| Formula | Symmetry | Case | Functional | Remark | Result |
|---|---|---|---|---|---|
| baddeleyite-type hafnium oxide | - | carbon on the oxygen site paired with a hydrogen interstitial, charge state +3, at the O site coordinated by 3 Hf at 2.04–2.14 Å | r²SCAN | such values missed their lab check, which had only other elements; the frozen core may make Hf's shifts 10 to 20% too large | Hf 4f binding energy shift relative to defect-free bulk in the initial-state approximation (single atom 2.4 Å from the defect centre) 0.80 eV; Hf 4f binding energy shift relative to defect-free bulk in the initial-state approximation (single atom 2.5 Å from the defect centre) 0.80 eV; Hf 4f binding energy shift relative to defect-free bulk in the initial-state approximation (single atom 2.6 Å from the defect centre) 0.62 eV; Hf 4f binding energy shift relative to defect-free bulk in the initial-state approximation (single atom 3.1 Å from the defect centre) 0.55 eV; Hf 4f binding energy shift relative to defect-free bulk in the initial-state approximation (single atom 3.2 Å from the defect centre) 0.71 eV; Hf 4f binding energy shift relative to defect-free bulk in the initial-state approximation (single atom 3.9 Å from the defect centre) 0.78 eV |
| zircon-type hafnium silicate | - | oxygen–silicon divacancy, in the q = -2 charge state | r²SCAN | such values missed their lab check, which had only other elements; the frozen core may make Hf's shifts 10 to 20% too large | Hf 4f binding energy shift relative to defect-free bulk in the initial-state approximation (single atom 2.6 Å from the defect centre) -1.01 eV; Hf 4f binding energy shift relative to defect-free bulk in the initial-state approximation (single atom 3.0 Å from the defect centre) -0.03 eV; Hf 4f binding energy shift relative to defect-free bulk in the initial-state approximation (single atom 3.2 Å from the defect centre) -1.59 eV; Hf 4f binding-energy shift from the defect-free crystal in the initial-state approximation (average of 2 atoms 3.8 Å from the defect center) -1.38 eV |
| HfZrO4 | Pc | interstitial N, polar orthorhombic phase, Hf and Zr in alternate (001) planes, charge -3, on the O site with 2 Zr at 2.04 to 2.16 Å and 1 Hf at 2.13 Å | r²SCAN | such values missed their lab check, which had only other elements; metastable, as the same atoms form a lower defect; the frozen core may make Hf's shifts 10 to 20% too large | Hf 4f binding energy shift relative to defect-free bulk in the initial-state approximation (single atom 2.4 Å from the defect centre) -0.54 eV; Hf 4f binding energy shift relative to defect-free bulk in the initial-state approximation (single atom 3.1 Å from the defect centre) -0.59 eV; Hf 4f binding energy shift relative to defect-free bulk in the initial-state approximation (single atom 3.2 Å from the defect centre) -0.63 eV |